HISS run on O_i point defect near the interface of a-HfO2 on a-InGaZnO4, 1.8 Å into the amorphous HfO2 from interface 1, bonded to 3 Hf at charge +2, bonded to 1 Ga + 2 Hf + 1 In at charge -2 (remark: one site in one model; the defect moves or rebonds away from this site; its depth differs with its charge; the same calculation in HSE06 missed its lab check) finished: 0/-2 CTL referenced to the VBM of amorphous InGaZnO4 = 2.56 eV
HSE06-D3(BJ)//r2SCAN+rVV10 run on amorphous SiO2 film surface with an areal OH density of 4.1/nm², 3-hexyne adsorbed, supercell area of 1.45 nm² (remark: not checked against measurements; one patch of a glass that a learned potential made; the slab has a lower form) finished: adsorption energy for molecular (undissociated) adsorption, negative if favourable = -0.93 eV